Calculated properties

r2SCAN+U predicts that CuMnSc$_2$O$_5$ (P$\bar{6}$m2) (remark: the magnetic order is undecided) has a maximum magnetic moment on an individual atom of 3.19 μB and a saturation magnetization of 0.00 T.
r2SCAN+U gives AgCo$_2$O$_4$ (R$\bar{3}$m) a maximum magnetic moment on an individual atom of 0.98 μB, a saturation magnetization of 0.00 T and a ferromagnetic stabilization energy relative to the lowest competing magnetic order of -28 meV per magnetic atom.
PBEsol predicts that LaFeGa$_2$Al$_4$ (P4/mmm) has a maximum magnetic moment on an individual atom of 0.84 μB, a saturation magnetization of 0.00 T, an absolute spin polarisation at the Fermi level of 0.00 % and a ferromagnetic stabilization energy relative to the lowest competing magnetic order of -17 meV per magnetic atom.
r2SCAN predicts that W$_2$Fe$_8$Si$_5$ (P4$_2$/mnm) has a maximum magnetic moment on an individual atom of 2.54 μB, a saturation magnetization of 1.20 T, an absolute spin polarisation at the Fermi level of 23 % and a ferromagnetic stabilization energy relative to the lowest competing magnetic order of 41.5 meV per magnetic atom.
r2SCAN+U predicts that tungsten dioxide (C2/c) has a maximum magnetic moment on an individual atom of 0.97 μB and a saturation magnetization of 0.59 T.
HSE06 gives NdRu₂O₅ (#62) (remark: 4f moments left out) a maximum magnetic moment on an individual atom of 1.12 μB, a saturation magnetization of 0.00 T and a ferromagnetic stabilization energy relative to the lowest competing magnetic order of -48 meV per magnetic atom.
HSE06 gives Al$_2$VO$_4$ (Imma) a maximum magnetic moment on an individual atom of 2.12 μB, a saturation magnetization of 0.00 T and a ferromagnetic stabilization energy relative to the lowest competing magnetic order of -239 meV per magnetic atom.
r2SCAN+rVV10 gives BaHg$_3$Fe$_2$Os$_2$O$_{12}$ (Pn$\bar{3}$) (remark: the magnetic order is undecided) a maximum magnetic moment on an individual atom of 3.82 μB and a saturation magnetization of 0.00 T.